monoclinic PtGeS2Se (#12), neutral Ge-on-Se antisite defect (Ge_Se), 30-atom cell by HSE03 => theoretical widest gap near the Fermi level 1.493 eV, theoretical gap between filled and empty levels 1.493 eV
triclinic Fe3Al2Si3 (#2), Cu dopant on an Al site (Cu_Al) (13-fold site), 1 in 8 by LDA (remark: doubtful) => net spin moment of the cell 0.000 μB
cubic TiTaNbIr (#216) by r2SCAN => density of states within about 0.2 eV of the Fermi level 0.754 states/eV per atom, mean Fermi velocity 3.872 10⁵ m/s
tetragonal SrZnRhSn2 (#129), (1 0 0) facet, 9.1 Å film by WC (remark: doubtful: it includes the strain energy of another functional's geometry) => surface energy 1.0 J/m2
ZrPdIn2, (001) film, about 10 Å thick (on the ordered crystal's own axes), with Ga for the outermost In by r2SCAN => theoretical band gap 0.0 eV
trigonal Ga2Al4N3As3 (#156), Hg dopant on an Al site (Hg_Al) (next to 4 As), 1 in 12 by HSE06 (remark: doubtful: it includes the strain energy of another functional's geometry) => substitution energy 1.9 eV
orthorhombic Zn3STe2 (#21), Al dopant on a Zn site (Al_Zn) (next to 4 Te), 1 in 12 by r²SCAN+D3(BJ) (remark: doubtful: it includes the strain energy of another functional's geometry) => substitution energy 1.1 eV
orthorhombic BaAl2S2Se2 (#66), As dopant on a S site (As_S), 1 in 8 by HSE06 => theoretical widest gap near the Fermi level 2.086 eV, theoretical gap between filled and empty levels 1.220 eV, net spin moment of the cell 1 μB, largest spin moment on one atom 0.401 μB
orthorhombic Pd3CuO6 (#65), neutral Cu-on-Pd antisite defect (Cu_Pd) (4-fold site), 30-atom cell, from the pure elements by BEEF-vdW (remark: doubtful: it includes the strain energy of another functional's geometry) => defect formation energy -0.3 eV
orthorhombic ordered Ga0.75Al0.25P0.25As0.75 (#25) by PET-OMat-S (machine-learned potential) => volume 23 Å³/atom
CdZn3S3Te (Cm), P substituting for S (site 3 of 3), 1 in 12 by HSE06 => theoretical widest gap near the Fermi level 0.660 eV, theoretical gap between filled and empty levels 0.000 eV, net spin moment of the cell 1 μB, largest spin moment on one atom 0.205 μB
Be2SnSiP4 (I-4), (100) surface, 7.8 Å film by SCAN+rVV10 => work function 5.1 eV
hexagonal Y3Rh2AgIn3 (#189), Pb dopant on an In site (Pb_In), 11.1% Pb by HSE06 => density of states within about 0.4 eV of the Fermi level 0.478 states/eV per atom
In4NP3, slab cut parallel to the (11-20) plane, about 10 Å thick by HISS => electron affinity 4.2 eV
trigonal ordered Hf1.5Zr0.5CSn (#156), neutral C vacancy (V_C) (next to 3 Hf and 3 Zr), 32-atom cell, from the pure elements by r²SCAN+SOC => defect formation energy 3.4 eV
orthorhombic ordered Mg0.5Zn0.5S (#62), (0 0 1) facet, 13.7 Å film by HISS => ionization energy 6.7 eV